Computed values

According to r2SCAN-D4//ωB97X-D3(BJ), gaseous [AlI3]2 (name: aluminium triiodide dimer) (remark: not checked against measurements) has an adiabatic IE with rearrangement upon ionization of 8.35 eV, a vertical electron affinity EA_v of 0.91 eV, an AEA with rearrangement upon electron attachment of 2.45 eV and an E(neutral) − E(anion) at the rearranged anion geometry of 4.16 eV.
At the PBE0-D3(BJ)//ωB97X-D3(BJ) level, gaseous NbFCl2 (name: dichlorofluoroniobium) (remark: not checked against measurements) shows a vertical IP of 8.45 eV, an adiabatic IP of 8.20 eV, a vertical electron affinity EA_v of 1.36 eV, an EA (adiabatic) of 1.72 eV and a vertical photodetachment energy of the anion of 2.18 eV.